Calculated properties

| Crystal | Symmetry | Method | Result | experiment |
|---|---|---|---|---|
| CsCl-type RuSc | - | r²SCAN | density 7.44 g/cm³; energy above competing phases -34 meV/atom; cohesive energy 5.71 eV/atom; states at Fermi level 0.77 per eV per atom | density = 7.4 g/cm³ (B2) |
| AlReSi | I4mm | r²SCAN | density 9.94 g/cm³; energy above competing phases 13 meV/atom; cohesive energy 5.73 eV/atom | - |
| Au5Ba4K | Cmcm | GGA-PBE | density 7.64 g/cm³; cohesive energy 3.03 eV/atom; states at Fermi level 0.68 per eV per atom | - |
| Hf2N2S | P-3m1 | r²SCAN+rVV10 | density 9.81 g/cm³; energy above competing phases 15 meV/atom; cohesive energy 7.25 eV/atom | - |
| Pt2Ba2H | Immm | r²SCAN | density 7.95 g/cm³; energy above competing phases 156 meV/atom; cohesive energy 4.22 eV/atom; states at Fermi level 0.41 per eV per atom | - |
| PbHgZr2N | P-3m1 | r²SCAN | density 9.90 g/cm³; cohesive energy 4.77 eV/atom; states at Fermi level 0.274 per eV per atom | - |
| ZrYF7 | P42nm | r²SCAN | density 3.73 g/cm³; energy above competing phases 33 meV/atom; cohesive energy 5.98 eV/atom | - |
| Ag3PS4 | Pmn21 | r²SCAN | density 4.67 g/cm³; energy above competing phases -21 meV/atom; cohesive energy 3.24 eV/atom | - |
| Ni5Mg2B2 | R-3m | r²SCAN | density 6.03 g/cm³; energy above competing phases 34 meV/atom; cohesive energy 4.63 eV/atom; states at Fermi level 0.47 per eV per atom | - |
| HfTe2 | P63mc | r²SCAN+rVV10 | density 7.66 g/cm³; energy above competing phases 7 meV/atom; cohesive energy 4.87 eV/atom; states at Fermi level 0.14 per eV per atom | - |
| CuNiLa2 | Fm-3m | r²SCAN | density 7.18 g/cm³; energy above competing phases 82 meV/atom; cohesive energy 4.24 eV/atom; states at Fermi level 0.88 per eV per atom | - |
| AcPt2Si2 | I4/mmm | r²SCAN | density 11.41 g/cm³; cohesive energy 5.93 eV/atom; states at Fermi level 0.369 per eV per atom | - |
| C15 Ru2La | - | GGA-PBE | density 9.88 g/cm³; cohesive energy 6.00 eV/atom; states at Fermi level 1.30 per eV per atom | - |
| V2ZnBaNa2O8 | P-3m1 | r²SCAN | density 4.19 g/cm³; energy above competing phases 0 meV/atom; cohesive energy 5.25 eV/atom | - |
| InGeSbO6 | P312 | r²SCAN+rVV10 | density 6.66 g/cm³; cohesive energy 4.77 eV/atom | - |
| Cd3HgNa8Br16 | Pm | r²SCAN+rVV10 | density 4.27 g/cm³; energy above competing phases 33 meV/atom; cohesive energy 2.73 eV/atom | - |